Simulation summary

According to rev-vdW-DF2, the reaction Si2H6* → 2 SiH3* on Ru(10-15) precovered with 2.4 Me-amd per nm² (1.69 nm² cell, Me-amd: N,N'-dimethylacetamidinate) (remark: this method missed its lab check on clean surfaces' barriers; an adsorbed state may be short-lived; the barrier may be far too high, as the path may not begin at the reactant's lowest pose; only an estimate, as no saddle converged) has a reverse activation barrier from the separately adsorbed products of 1.24 eV.
According to r2SCAN+rVV10, a single Mg atom adsorbed on clean TiN(100) (remark: the program warned about an electronic state) has a distance to the nearest N atom (at the easiest hop's saddle) of 2.96 Å, a height above the clean surface's outermost atom (at the easiest hop's saddle) of 2.55 Å, a Bader charge (at the easiest hop's saddle) of 0.22 e and a magnitude of its Hirshfeld spin moment (at the easiest hop's saddle) of 0.00 μB.
According to r2SCAN molecular dynamics, one impact of a neutral 50 eV Ar atom on Si(100)-(2×1), with one Br on each dimer atom (incident at 55° from the normal, on a line that passes 1.80 Å from Br 2.1 Å above the top and 1.84 Å from Br 2.1 Å above the top, slab at 0 K) (remark: one trajectory, not a mean) has a kinetic energy of the atoms that stay (at the run's end, after 698 fs) of 8.59 eV, a gain in potential energy (at the run's end, after 698 fs) of 7.69 eV and an energy carried off by the damping that stands for the surrounding solid (at the run's end, after 698 fs) of 19.62 eV.
At the harmonic transition-state theory on r2SCAN+rVV10//rev-vdW-DF2 level, surface-mediated loss of the CH3C(CH)C(CH2)CH3 ligand, Ru(CH3C(CH)C(CH2)CH3)* → Ru* + CH3C(CH)C(CH2)CH3*, on Al/Ru-terminated RuAl(110) (remark: the same calculation in rev-vdW-DF2 missed its lab check on barriers; the slab's lower magnetic state isn't used) shows a log10 of the forward rate constant in s⁻¹ (200 °C) of 5.7, a log10 of the forward rate constant in s⁻¹ (300 °C) of 7.0, a log10 of the forward rate constant in s⁻¹ (400 °C) of 7.9 and a log10 of the backward rate constant in s⁻¹ (300 °C, per site at unit coverages) of 8.3.
At the LDA on PBEsol geometries level, Ru72Ta18N10 (amorphous) (quenched from the melt) (remark: a learned potential made the glass) shows a density of states at the Fermi level of 0.84 states/(eV atom).
At the PBEsol + Landauer transport level, Mn at the Σ7(321)[-111] symmetric tilt GB in fcc Cu (solute in place of Cu, solute density per area 4.18 nm⁻²) (remark: the same calculation in r2SCAN missed its lab check on pure metals' clean boundaries; the solute changed the boundary's structure; the functionals differ widely on the added resistance; what a magnetic solute adds depends strongly on the functional; may not be converged) shows a specific resistance of one spin channel alone (spin up) of 0.368 fΩ m² and a specific resistance of one spin channel alone (spin down) of 0.678 fΩ m².
According to HISS, a H_i-Mg_Al pair in 2H-AlN (total magnetic moment 1 μB for q = -1 and 0 μB for q = -2) (remark: one charge is never the lowest (negative U); the pair isn't bound at some charges; such values missed their lab check) has an emission width at 0 K (electron capture at charge -1) of 0.85 eV and an emission width at 0 K (hole capture at charge -2) of 0.69 eV.
According to r2SCAN+rVV10 with PBEsol's Born charges and ε∞, perovskite SrZrO3 with 1 Bi for Sr and 1 K for Sr in 8 formula units (lowest arrangement found, stress-free, space group P1, pseudocubic axes a ≤ b ≤ c, single domain at 0 K and fixed strain) (remark: this method missed its lab check; functionals give different space groups; the cell is polar, so this may be a frozen ferroelectric's response) has a mean static permittivity of 40.5, a static permittivity along a of 40.4, a static permittivity along b of 41.1 and a static permittivity along c of 40.1.
According to r2SCAN+rVV10, a bilayer of α-In2Se3-type Al2Te3 (fourfold side up) on α-In2Se3-type Al2Te3 (fourfold side down) in AbBcA CaBbC stacking (sites lettered from the bottom, anions in capitals) (remark: not checked against measurements) has a valence band maximum relative to the vacuum above (at 0.30 of the way from Γ to M) of -4.395 eV, a share of the valence band maximum on layer 1 from the bottom of 50 %, a share of the valence band maximum on layer 2 from the bottom of 50 %, a conduction band minimum relative to the vacuum above (at M) of -3.394 eV, a share of the conduction band minimum on layer 1 from the bottom of 50 % and a share of the conduction band minimum on layer 2 from the bottom of 50 %.
According to r2SCAN on r2SCAN+rVV10 geometries, a surface Hf atom (bonded to 7 O, and to F of the adsorbate; 4.5 Å below the adsorbate-free surface's top heavy atom) beside reacted ClF3 (split into ClF2 (on Hf) and F (on Hf)) on amorphous HfO2 surface with F at an areal density of 6.7 atoms/nm² (θ = 0.84 nm⁻²) (remark: one small patch, and a learned potential made the glass; the surface is metastable, as it has a lower form; other products may be lower) has a Bader charge of Hf (ground state) of 2.64 e and a Bader charge of Hf (with the core hole, counting its charge) of 2.79 e.
According to G0W0@ωB97X-D3(BJ)//ωB97X-D3(BJ), gaseous HONO (name: nitrous acid) (remark: not checked against measurements) has a binding energy of occupied level 6 (counted from the highest, with levels of like energy grouped) of 23.6 eV, a binding energy of occupied level 7 (counted from the highest, with levels of like energy grouped) of 33.2 eV and a binding energy of occupied level 8 (counted from the highest, with levels of like energy grouped) of 38.0 eV.
According to rev-vdW-DF2//r2SCAN+rVV10, the reaction Zr* + F* + HBr(g) → ZrBr* + HF(g) at the added Zr atom (originally bonded to 6 F) on β-ZrF4(100) carrying one extra ZrF4 formula unit (simulation cell with a 1.54 nm² cross-section parallel to the surface) (remark: not checked against measurements) has a reaction energy of the ligand's uptake of 0.31 eV.